DFT results

HSE06 on r2SCAN geometries predicts that an O atom (bonded to 1 In, 1 Ga and 1 Zn; 3.69 Å from the defect) at interstitial H (charge +1; as a hydroxyl; nearest metals Zn at 2.2 Å, Ga at 2.3 Å, In at 2.4 Å, In at 2.6 Å and Zn at 2.7 Å) in amorphous InGaZnO4 (remark: such values missed their lab check; a learned potential made the glass) has a quadrupole coupling C_Q of ¹⁷O of 6.21 MHz.